Simulation summary

ordered SnS<sub>1.5</sub>Se<sub>0.5</sub> in P3m1 | PBE+D3(BJ) | volume: 23 Å³/atom
ordered W<sub>0.75</sub>Mo<sub>0.25</sub>O<sub>3</sub> in Amm2 | DFT-PBEsol | volume: 14 Å³/atom
ordered PbS<sub>0.5</sub>Se<sub>0.5</sub> in P4/mmm | DFT-PBEsol | volume: 27 Å³/atom
ordered Sn<sub>0.5</sub>Ge<sub>0.25</sub>Si<sub>0.25</sub>O<sub>2</sub> in Cmmm, +1.5% equibiaxial strain in (001) | MACE-MPA-0 (machine-learned potential) | volume: 11 Å³/atom